First-principles data

Task: estimate the PBEsol result for the (001) surface of MnP-type NiSi (Pnma) (5.6 Å film).
Answer: nearest-neighbor distance averaged over all atoms 2.232 Å, slab thickness d between the centres of the outermost atoms 4.069 Å and smallest interatomic separation 2.213 Å

Q: What does PBEsol give for a (11-20)-oriented surface of silver indium telluride (R-3m) (d_slab = 6.3 Å)?
A: The nearest-neighbor distance averaged over all atoms is 2.853 Å, the slab thickness d between the centres of the outermost atoms is 4.062 Å and the smallest interatomic separation is 2.828 Å.

Task: estimate the PBEsol result for a (110)-oriented surface of gallium phosphide (d_slab = 17.3 Å).
Answer: nearest-neighbor distance averaged over all atoms 2.342 Å, slab thickness d between the centres of the outermost atoms 15.80 Å and smallest interatomic separation 2.318 Å

Q: What does PBE give for a (111) film of Ta (about 10 Å thick, with Nb for the outermost Ta)?
A: The nearest-neighbor distance averaged over all atoms is 2.746 Å, the thickness t measured between outermost atomic centres is 8.981 Å and the first-neighbor distance from a substitutional site to the film's host atoms is 2.635 Å.

Q: What does PBEsol give for a (001)-oriented surface of FePtSi2 (P21) (d_slab = 14.0 Å) (remark: doubtful)?
A: The nearest-neighbor distance averaged over all atoms is 2.344 Å, the slab thickness d between the centres of the outermost atoms is 12.84 Å and the smallest interatomic separation is 2.280 Å.

Task: estimate the PBE result for a (100)-oriented surface of Cd3Se2S (Imm2) (d_slab = 8.6 Å).
Answer: nearest-neighbor distance averaged over all atoms 2.561 Å, slab thickness d between the centres of the outermost atoms 6.987 Å and smallest interatomic separation 2.499 Å

Task: estimate the PBEsol result for a (110)-oriented surface of AgCoAl (I4mm) (d_slab = 8.2 Å).
Answer: nearest-neighbor distance averaged over all atoms 2.442 Å, slab thickness d between the centres of the outermost atoms 6.305 Å and smallest interatomic separation 2.282 Å

Q: What does PBE give for the (11-20) surface of RbKGeF6 (P3m1) (5.9 Å film)?
A: The nearest-neighbor distance averaged over all atoms is 2.014 Å, the slab thickness d between the centres of the outermost atoms is 4.969 Å and the smallest interatomic separation is 1.796 Å.

Task: estimate the PBE result for a (010)-oriented surface of MgZn2O3 (Imm2) (d_slab = 4.9 Å).
Answer: nearest-neighbor distance averaged over all atoms 1.904 Å, slab thickness d between the centres of the outermost atoms 3.191 Å and smallest interatomic separation 1.876 Å

Task: estimate the PBEsol result for the (110) surface of RhAl3 (P4/mmm) (8.0 Å film).
Answer: nearest-neighbor distance averaged over all atoms 2.599 Å, slab thickness d between the centres of the outermost atoms 6.203 Å and smallest interatomic separation 2.514 Å

Task: estimate the r2SCAN result for a (001)-oriented surface of cadmium antimonide (Pbca) (d_slab = 8.5 Å).
Answer: nearest-neighbor distance averaged over all atoms 2.806 Å, slab thickness d between the centres of the outermost atoms 6.428 Å and smallest interatomic separation 2.778 Å

Q: What does PBEsol give for a (100)-oriented surface of NaLiGa2Te4 (I-4) (d_slab = 6.8 Å)?
A: The nearest-neighbor distance averaged over all atoms is 2.625 Å, the slab thickness d between the centres of the outermost atoms is 6.449 Å and the smallest interatomic separation is 2.522 Å.

Q: What does PBEsol give for a (010)-oriented surface of M'-yttrium tantalate (d_slab = 5.4 Å)?
A: The nearest-neighbor distance averaged over all atoms is 1.941 Å, the slab thickness d between the centres of the outermost atoms is 4.515 Å and the smallest interatomic separation is 1.837 Å.

Task: estimate the LDA result for a (100)-oriented surface of potassium tetrachloroaurate (I4/mcm) (d_slab = 10.6 Å).
Answer: nearest-neighbor distance averaged over all atoms 2.415 Å, slab thickness d between the centres of the outermost atoms 9.379 Å and smallest interatomic separation 2.281 Å

Task: estimate the PBE result for a (11-20)-oriented surface of Pt2CdSn (P-6m2) (d_slab = 4.1 Å).
Answer: nearest-neighbor distance averaged over all atoms 2.678 Å, slab thickness d between the centres of the outermost atoms 1.969 Å and smallest interatomic separation 2.667 Å

Task: estimate the PBEsol result for the (11-20) surface of AuCd (R-3m) (7.5 Å film).
Answer: nearest-neighbor distance averaged over all atoms 2.830 Å, slab thickness d between the centres of the outermost atoms 6.311 Å and smallest interatomic separation 2.776 Å

Task: estimate the PBEsol result for the (100) surface of LuNi2B2C (I4/mmm) (6.9 Å film).
Answer: nearest-neighbor distance averaged over all atoms 1.814 Å, slab thickness d between the centres of the outermost atoms 5.365 Å and smallest interatomic separation 1.456 Å

Q: What does PBE give for a (11-20)-oriented surface of Ti3HfCN3 (R3m) (d_slab = 4.6 Å)?
A: The nearest-neighbor distance averaged over all atoms is 2.069 Å, the slab thickness d between the centres of the outermost atoms is 3.279 Å and the smallest interatomic separation is 1.991 Å.

Q: What does PBE give for a (101)-oriented surface of KNi2S2 (I4/mmm) (d_slab = 11.0 Å)?
A: The nearest-neighbor distance averaged over all atoms is 2.416 Å, the slab thickness d between the centres of the outermost atoms is 10.04 Å and the smallest interatomic separation is 2.126 Å.

Task: estimate the PBE result for the (100) surface of HfNbO4 (Pmmn) (3.6 Å film).
Answer: nearest-neighbor distance averaged over all atoms 1.982 Å, slab thickness d between the centres of the outermost atoms 2.068 Å and smallest interatomic separation 1.953 Å

Task: estimate the PBEsol result for the (100) surface of HfTa2O6 (I4/mmm) (7.1 Å film).
Answer: nearest-neighbor distance averaged over all atoms 2.013 Å, slab thickness d between the centres of the outermost atoms 5.835 Å and smallest interatomic separation 1.978 Å

Q: What does PBEsol give for a (11-20)-oriented surface of ordered InAs0.5Sb0.5 (P3m1) (d_slab = 6.7 Å)?
A: The nearest-neighbor distance averaged over all atoms is 2.675 Å, the slab thickness d between the centres of the outermost atoms is 5.166 Å and the smallest interatomic separation is 2.606 Å.

Task: estimate the r2SCAN+D3(BJ) result for a sheet of beta-GaSe (P63/mmc) (2 layers).
Answer: nearest-neighbor distance averaged over all atoms 2.444 Å, thickness t measured between outermost atomic centres 12.79 Å and average spacing between neighboring layers 8.041 Å

Q: What does r2SCAN give for a (11-20)-oriented surface of HfMoN2 (P-6m2) (d_slab = 8.8 Å)?
A: The nearest-neighbor distance averaged over all atoms is 2.119 Å, the slab thickness d between the centres of the outermost atoms is 7.547 Å and the smallest interatomic separation is 2.017 Å.